Calculated properties

* Pb$_2$ZrHfO$_6$ (Pmm2, no. 25): r2SCAN maximum distance from Zr to its first-shell neighbors 2.248 Å
* Sc$_3$HfRu$_8$ (R3m, no. 160): LDA V/N 15.5 Å³/atom